compound  space group  method  result
intermetallic Fe<sub>2</sub>Co<sub>3</sub>Al  Cmmm, No. 65  PBEsol  phonon-limited resistivity along the most conductive direction at room temperature 4.54 μΩ·cm; average transport spin polarization P (phonon scattering only) 88 %; magnitude of the average transport spin polarization (electron–phonon scattering only) 88 %; maximum spin polarization of the phonon-limited current over all directions 95 %
CaAuO2  Cmce  r2SCAN with independent particles and HSE06's gap  spread in the absorption edge across light polarizations 0.15 eV; ion-clamped dielectric constant within the independent-particle approximation (IPA) 6.31; photovoltaic efficiency limit for an absorber thickness of 30 nm 6.1 %; absorption coefficient at 589 nm 0.00 per μm